{"compound": "C", "space_group": "Fd-3m, No. 227", "system": "substitutional Ag atom (Ag_C), total magnetization (μB): 2 for q = -1, 1 for q = -2", "method": "DD-r2SCAN", "remark": "the spin is unsure", "ΔQ in the one-dimensional configuration coordinate diagram (-1/-2) [amu^½ Å]": 0.83, "peak atomic displacement for the -1/-2 charge-state pair [Å]": 0.06}